iridium (Fm-3m, cubic), Bi solute substituting for Ir at the 60° dislocation with Burgers vector 1/2⟨110⟩, Burgers vector 1/2⟨110⟩, line along ⟨110⟩, glide plane (111), one defect per 8.1 Å of line by GGA-PBEsol -> distance between Bi and its closest neighboring atom at the core 2.7 Å, Löwdin charge on Bi at the dislocation core 0.04 e, distance r from the core center, most stable site 4.3 Å, percentage excess in Voronoi volume at its preferred site in the pristine core 8.2 %